Calculated properties

With DFT-PBEsol, we obtain for rhenium substituting for strontium (6-fold site) in Sr3SiO5 (No. 130) (1 in every 12 substituted) a computed width of the largest electronic gap close to EF of 0.804 eV and a computed highest occupied to lowest unoccupied eigenvalue gap of 0.804 eV.